Computed values

Task: estimate the LDA on r2SCAN+rVV10 geometries result for a metal-ferroelectric-metal stack of (001)-oriented P4mm PbTiO3 and Pt(001) electrodes at zero bias (21 cation planes thick, ending in TiO2, fcc Pt strained to fit the film, abrupt single-domain model) (remark: the same calculation in HSE06 missed its lab check; a band edge may be pinned at the Fermi level).
Answer: electron barrier (interface that the polarization points away from) 0.65 eV, electron barrier (interface that the polarization points toward) 0.20 eV, hole barrier (interface that the polarization points away from) 0.98 eV and hole barrier (interface that the polarization points toward) 1.43 eV

Task: estimate the r2SCAN+rVV10//rev-vdW-DF2 result for CHCC(CH)CHC adsorbed on the Ru(10-15) surface (remark: the same calculation in rev-vdW-DF2 missed its lab check).
Answer: formation energy (against CH4(g) and H2(g)) 6.47 eV

Task: estimate the r2SCAN+rVV10 result for the etch step (*CH2)(*O)2SiF + HF(g) + HF(g) → (*CH2)(*O)SiF2 + *OH + HF(g) (HF breaking the Si-O back bond, with a second HF as the proton's relay; CH2 in place of one of the site's O neighbours) on (101) surface of α-cristobalite SiO2 with a single-silanol density of 4.9 nm⁻² (simulation cell of 1.63 nm²) (remark: this method missed its lab check on barriers; a higher saddle may lie on the way).
Answer: activation barrier (from the adsorbed state) 1.68 eV, transition-state energy (relative to the separated reactants) 0.28 eV and reverse barrier (from the adsorbed products) 0.75 eV

Q: What does DFT-r2SCAN give for the bcc Mo(110) / P63/mmc Al3Ir(11-20) junction (listed from the bottom up, matched at 9:1 surface cells, strained by up to 2.8%, close-packed rows parallel) (remark: an idealized interface)?
A: The net Bader charge per area of the lower Mo is -2.3 e/nm² and the net Bader charge per area of the upper Al3Ir is 2.3 e/nm².

Task: estimate the HSE06 on r2SCAN geometries result for the 98 O atoms in amorphous mixed oxide of indium, gallium and zinc in the atomic proportions 3:1:1 (melt-quench model no. 2, without defects) (remark: such values missed their lab check; a learned potential made the glass).
Answer: mean size of the quadrupole coupling C_Q of ¹⁷O (over all) 3.22 MHz, mean size of the quadrupole coupling C_Q of ¹⁷O (over the 32 bonded to 3 metals) 4.63 MHz and mean size of the quadrupole coupling C_Q of ¹⁷O (over the 66 bonded to 4 metals) 2.53 MHz

Task: estimate the PBE0-D3(BJ)//ωB97X-D3(BJ) result for the gas-phase ion-pair formation e⁻ + Si(allyl)(OMe)3 → Si(allyl)(OMe)2⁺ (rearranged) + OCH3⁻ + e⁻ (remark: not checked against measurements).
Answer: thermochemical threshold energy at 0 K 9.52 eV

Q: What does rev-vdW-DF2 give for adsorbed Mo(N(CH3)2) on Mo(111)?
A: The net Bader charge on the adsorbate is -0.31 e, the work function change on adsorption (one adsorbate per 1.2 nm²) is -0.36 eV and the highest harmonic wavenumber of the adsorbate is 2987 cm-1.

Q: What does DD-r2SCAN give for Ti on the Si site (TiSi) in β-silicon nitride (total magnetization (μB): 0 for q = 0, 1 for q = -1)?
A: The mass-weighted displacement ΔQ between the charge states (0/-1) is 1.02 amu^½ Å and the largest displacement of an atom between the charge states (0/-1) is 0.09 Å.

Q: What does optB88-vdW//rev-vdW-DF2 give for the reaction Nb(CH3)3Cl2(g) + Si3H8(g) → NbSi2(s) + SiCl2(g) + 5/2 H2(g) + 3 CH4(g) (remark: this method missed its lab check, putting depositions too far uphill)?
A: The electronic reaction energy is -3.07 eV, the reaction free energy with each gas at 1 bar (200 °C) is -5.16 eV, the reaction free energy with each gas at 1 bar (300 °C) is -5.60 eV and the reaction free energy with each gas at 1 bar (400 °C) is -6.03 eV.

Task: estimate the DFT-r2SCAN result for an O atom (neighbours Ga at 1.81 Å (which has 4 O), In at 2.14 Å (5 O), In at 2.60 Å (6 O); 2.55 Å from the defect) at interstitial H (charge -1; as H on metal; nearest metals Ga at 1.6 Å, In at 2.1 Å, In at 2.7 Å, Zn at 3.3 Å and In at 3.4 Å) in amorphous form of InGaZnO4 (remark: such values missed their lab check; a learned potential made the glass; usually not the lowest form at this charge).
Answer: quadrupole coupling C_Q of ¹⁷O 4.48 MHz and field-gradient asymmetry η 0.76

Q: What does collision-limit rate theory on PW6B95-D3(BJ)//ωB97X-D3(BJ) give for the vapor-phase ligand metathesis of MoO2I2 with AlCl3 giving MoO2ClI and AlCl2I (remark: not checked against measurements; no saddle was found, and the real rate may be far lower)?
A: The log10 of an upper bound on the rate constant in cm³ molecule⁻¹ s⁻¹ (100 °C, high-pressure limit) is -10.9, the log10 of an upper bound on the rate constant in cm³ molecule⁻¹ s⁻¹ (200 °C, high-pressure limit) is -10.4, the log10 of an upper bound on the rate constant in cm³ molecule⁻¹ s⁻¹ (300 °C, high-pressure limit) is -10.2 and the log10 of an upper bound on the rate constant in cm³ molecule⁻¹ s⁻¹ (400 °C, high-pressure limit) is -10.0.

Q: What does LAK on r2SCAN geometries give for a Ga atom (neighbours O at 1.79, 1.80, 1.85 and 1.89 Å; nearest metal Ga at 2.90 Å; 2.4 Å from the defect) at interstitial H (charge +1; as a hydroxyl; nearest metals Ga at 2.4 Å, In at 2.6 Å, In at 2.7 Å, In at 2.9 Å and In at 3.0 Å) in amorphous mixed oxide of indium, gallium and zinc in the atomic proportions 1:2:1 (remark: such values missed their lab check; a learned potential made the glass)?
A: The quadrupole coupling C_Q of ⁷¹Ga is 19.2 MHz and the field-gradient asymmetry η is 0.35.

Q: What does HSE06 on r2SCAN geometries give for an O atom (bonded to 3 In; to 4 In without the defect; 2.38 Å from the defect) at an O vacancy holding two H (charge +2; as one H on metal and a hydroxyl; the missing O was bonded to 3 In; nearest metals In at 1.9 Å, In at 2.1 Å, In at 2.3 Å, In at 3.1 Å and Ga at 3.3 Å) in amorphous mixed oxide of indium, gallium and zinc in the atomic proportions 2:1:1 (remark: such values missed their lab check; a learned potential made the glass)?
A: The quadrupole coupling C_Q of ¹⁷O is 5.70 MHz.

Q: What does DFT-r2SCAN give for an O atom (bonded to 3 Ga at 1.84 to 1.88 Å) (the lower in coupling of 2 such) in amorphous oxide of Ga and Zn in the atomic ratio 5:1 (melt-quench model no. 1, without defects) (remark: such values missed their lab check; a learned potential made the glass)?
A: The quadrupole coupling C_Q of ¹⁷O is 5.44 MHz and the field-gradient asymmetry η is 0.45.

Q: What does PBEsol on r2SCAN geometries give for W on Ti's site in amorphous Ti47N33O20 (mean over sites) (remark: not checked against measurements; a learned potential made the glass; sites were chosen for an easy hop of the host's atom)?
A: The binding energy to a neighbouring Ti vacancy (positive if they attract) is 0.09 eV.

Task: estimate the DFT-r2SCAN result for an O atom (bonded to 1 In and 2 Ga; 3.24 Å from the defect) at interstitial H (charge -1; as H on metal; nearest metals In at 1.7 Å, Ga at 2.6 Å, Zn at 2.7 Å, Ga at 2.8 Å and Zn at 3.1 Å) in amorphous mixed oxide of indium, gallium and zinc in the atomic proportions 2:1:3 (remark: not checked against measurements; a learned potential made the glass; usually not the lowest form at this charge; includes a lasting rearrangement of the glass; without the cell's charged background, about 0.2 eV higher per unit of positive charge; with the core hole its sign may differ).
Answer: initial-state O 1s binding-energy shift (relative to its element's mean in the defect-free film) 0.23 eV and initial-state O 1s binding-energy shift (relative to the same atom without the defect) 0.05 eV

Q: What does LC-ωPBE-D3(BJ)/SMD//B3LYP-D4 give for the aqueous cleavage of the Si-N bond of Si(CH3)2(NH2)-NHSiH3 (a cluster model of SiCN) by HF (3 further explicit waters, etchant at 1 mol/L, associative path) (remark: this method missed its lab check; probably overstates the barrier, as another protonated group would leave first; ωB97M-V's Si-N barriers are far below those from measured etch rates)?
A: The Gibbs energy barrier at 25 °C (largest rise from the reactants or any minimum reached first) is 56.6 kJ/mol and the log10 of the Eyring rate per bond in s⁻¹ (25 °C, 1 mol/L of etchant) is 2.9.

Task: estimate the DFT-r2SCAN result for a hole-induced peroxide defect (self-trapped holes, net charge +2) in amorphous In-Ga-Zn oxide of atomic ratio In:Ga:Zn = 2:3:1 (charge +2, as a peroxide ion, with O bonded to Ga at 1.92 Å, Ga at 2.01 Å, and O bonded to Ga at 1.92 Å, Zn at 2.15 Å) (remark: a learned potential made the glass; the holes would rather be in the valence band).
Answer: O-O bond length 1.489 Å, highest harmonic wavenumber of the defect's atoms, with the host held 848 cm-1 and mean Bader charge of that O -0.71 e

Q: What does PBEsol + Boltzmann transport with a constant mean free path give for tetragonal Hg2Rh [No. 123] (structure optimized with r2SCAN) (remark: the same calculation in r2SCAN missed its lab check; a component's sign depends on the scattering that is assumed)?
A: The ordinary weak-field Hall coefficient at 295 K (negative if electron-like) (field along a) is -2.48 ×10⁻¹⁰ m³/C, the ordinary weak-field Hall coefficient at 295 K (negative if electron-like) (field along c) is 0.473 ×10⁻¹⁰ m³/C and the ordinary weak-field Hall coefficient at 295 K (negative if electron-like) (averaged over directions) is -1.49 ×10⁻¹⁰ m³/C.

Q: What does PBE0-D3(BJ)//ωB97X-D3(BJ) give for gaseous SeH(SMe) (name: hydrido(methanethiolato)selenium) (remark: not checked against measurements)?
A: The vertical ionization energy is 9.02 eV, the adiabatic ionization energy is 8.18 eV, the adiabatic electron affinity is 0.68 eV and the anion vertical detachment energy is 1.99 eV.

Task: estimate the HSE06 on r2SCAN geometries result for a Ga atom (bonded to 4 O; to 5 O without the defect; 2.31 Å from the defect) at an O vacancy (charge +2; the missing O was bonded to 2 In, 1 Ga and 1 Zn; nearest metals Ga at 2.3 Å, In at 2.3 Å, In at 2.5 Å, Zn at 2.7 Å and In at 3.6 Å) in amorphous mixed oxide of indium, gallium and zinc in the atomic proportions 4:1:1 (remark: such values missed their lab check; a learned potential made the glass; includes a lasting rearrangement of the glass).
Answer: quadrupole coupling C_Q of ⁷¹Ga -8.5 MHz

Q: What does HSE06 on r2SCAN+rVV10 geometries give for HfO2 with the antipolar Pbca structure (polar-phase (101) in-plane lattice, ε∥ = -3%, this phase in its lowest-energy epitaxial orientation) (remark: not checked against measurements)?
A: The highest filled level relative to the polar Pca21 film's (aligned at the anions) is -0.11 eV and the lowest empty level relative to the polar Pca21 film's (aligned at the anions) is -0.19 eV.

Q: What does r2SCAN + one-dimensional multiphonon theory with HSE06 coupling give for S on Si's site next to a vacancy of Si in diamond cubic Si [Fd-3m] (net spin 0 μB at charge 0 and 1 μB at charge -1) (remark: the spin is unsure; the carrier changes its orbital on the way; one charge would lose its carrier to a band; such values missed their lab check badly, and real capture can be far faster)?
A: The direct multiphonon capture cross-section at 300 K (electron capture at charge 0) is 3.1e-15 cm².

Q: What does RPBE-D3//r2SCAN+rVV10 give for AlMe3 adsorbed on fluorinated anatase TiO2(101), with 5.2 terminal F and 5.2 bridging F per nm² (molecular adsorbate, areal density 0.86 nm⁻²) (remark: not checked against measurements; its spin isn't that in which it was relaxed; the gap nearly closes, so it's sensitive to the cell and method; at best metastable, as a reacted form is lower in r2SCAN+rVV10)?
A: The adsorption energy (against half a free Al2Me6 molecule) is -0.27 eV.